Calculated properties

According to ωB97M-V//r²SCAN+rVV10, ZrCl₄ adsorbed on hydroxylated monoclinic HfO₂(001) with 7.6 × 10¹⁴ bridging OH per cm² (non-dissociative adsorption, θ = 0.95 nm⁻²) (remark: not checked against measurements) has a binding energy to the surface (negative if bound) of -3.11 eV. According to rev-vdW-DF2//r²SCAN+rVV10, fluorine adatom on amorphous InGaZnO₄ with a surface OH density of 6.9 per nm² (adsorbate density 0.86 nm^-2) (remark: not checked against measurements; one small patch, and a learned potential made the glass; the surface is metastable, as it has a lower form) has a binding energy to the surface (negative if bound) of -2.65 eV and an adsorption energy relative to ½ F₂ of -1.48 eV. At the ωB97M-V//r²SCAN+rVV10 level, CH2 adsorbed on Si(100)-(2×1), with one Cl on each dimer atom (coverage 0.85 per nm², intact) (remark: not checked against measurements; distant slab atoms move, so it may depend on the cell's size; at best metastable, as a reacted form is lower in r2SCAN+rVV10) shows a binding energy to the surface (negative if bound) of -1.92 eV. At the HSE06-D3//r²SCAN+rVV10 level, AlMe2Cl adsorbed on bare InP(110) (coverage 0.68 per nm², intact) (remark: the same calculation in r2SCAN+rVV10 missed its lab check; counts from the monomer, though the vapour can be largely dimers) shows a binding energy to the surface (negative if bound) of -2.05 eV. At the optB88-vdW//rev-vdW-DF2 level, CH₃CH₂CH₂CH₃/Ni(111) (remark: the same calculation in rev-vdW-DF2 missed its lab check) shows a ΔE_ads (negative for stable adsorption) of -0.57 eV and a ΔE_form (ref. CH₄(g) and H₂(g)) of 1.39 eV. At the vdW-DF2 level, acetone adsorbed on bare CoSi2(111), ending in a Si-Co-Si trilayer (non-dissociative adsorption, θ = 0.91 nm⁻²) (remark: not checked against measurements; a bond of the surface opens) shows a binding energy to the surface (negative if bound) of -0.77 eV. According to rev-vdW-DF2//r²SCAN+rVV10, HfCl4 adsorbed on graphite(0001) (non-dissociative adsorption, θ = 0.77 nm⁻²) (remark: not checked against measurements) has a binding energy to the surface (negative if bound) of -0.44 eV. At the r²SCAN+rVV10 level, AlMe2Cl adsorbed on amorphous Si3N4 with 4.3 F and 4.3 NH per nm² (non-dissociative adsorption, θ = 0.86 nm⁻²) (remark: not checked against measurements; one small patch, and a learned potential made the glass; counts from the monomer, though the vapour can be largely dimers; the surface is metastable, as it has a lower form) shows a binding energy to the surface (negative if bound) of -1.32 eV. At the r²SCAN+rVV10//rev-vdW-DF2 level, BH₃* on Rh(111) at an acac precoverage of 1.3 nm⁻² (1.57 nm² cell, acac: acetylacetonate) (remark: the same calculation in rev-vdW-DF2 missed its lab check on clean surfaces; the slab's lower magnetic state isn't used) shows a ΔE_ads (negative for stable adsorption) of -3.01 eV. According to RPBE//rev-vdW-DF2, Zn(C₂H₅)₂/Mo(110) (remark: the same calculation in rev-vdW-DF2 missed its lab check; some starts fell apart, so it may be short-lived) has a ΔE_ads (negative for stable adsorption) of -0.44 eV and a formation energy w.r.t. Zn(s) + CH₄(g) + H₂(g) of 3.33 eV. At the rev-vdW-DF2 level, HNMe2 adsorbed on bare Ta(110) (non-dissociative adsorption, θ = 0.81 nm⁻²) (remark: the same calculation in r2SCAN+rVV10 missed its lab check) shows a binding energy to the surface (negative if bound) of -1.23 eV. According to RPBE, atomic O adsorbed on bare θ-TaN(0001), ending in Ta (adsorbate density 1.12 nm^-2) (remark: the same calculation in r2SCAN+rVV10 missed its lab check; the surface is metastable, as it has a lower form) has a binding energy to the surface (negative if bound) of -7.94 eV and an adsorption energy relative to ½ O₂ of -5.04 eV.